- amorphous InGaZnO4 of low density (4.75 g/cm³), O atom (bonded to 1 In, 1 Ga and 2 Zn; 3.40 Å from the defect) at an O vacancy holding one H (charge +1; as H on metal; the missing O was bonded to 1 Ga and 2 Zn; nearest metals Ga at 1.8 Å, Zn at 2.1 Å, Zn at 2.8 Å, In at 3.1 Å and Ga at 3.7 Å): LAK on r²SCAN geometries (remark: such values missed their lab check; a learned potential made the glass) ¹⁷O QCC (C_Q) 2.67 MHz